First-principles data

With r2SCAN, we obtain for a Ga atom (bonded to 4 O; to 5 O without the defect; 2.21 Å from the defect) at an O vacancy (charge +2; the missing O was bonded to 1 In, 1 Ga and 2 Zn; nearest metals Ga at 2.2 Å, In at 2.4 Å, Zn at 2.7 Å, Zn at 2.9 Å and Ga at 3.3 Å) in amorphous InGaZnO4 quenched at 270 K/ps (remark: not checked against measurements; a learned potential made the glass; without the cell's charged background, about 0.2 eV higher per unit of positive charge; with the core hole its sign may differ) an initial-state Ga 1s binding-energy shift (relative to its element's mean in the defect-free film) of 0.29 eV and an initial-state Ga 1s binding-energy shift (relative to the same atom without the defect) of 0.54 eV.

With r²SCAN+rVV10, we obtain for the band of the rock of CH3 bonded to C (mixed with the C-C stretch of CH3 bonded to C; the highest in wavenumber of 4 such; 4 modes per cell) at the reacting site after the step Hf(NEtMe)4 → Hf(NEtMe)3* + NEtMe* on bare α-quartz SiO2(0001), closed by siloxane bridges (simulation cell of 1.4 nm²) (remark: such values missed their lab check in r2SCAN+rVV10; the product may have lower forms) a harmonic wavenumber of the band's lowest mode of 1067 cm-1 and a harmonic wavenumber of the band's highest mode of 1099 cm-1.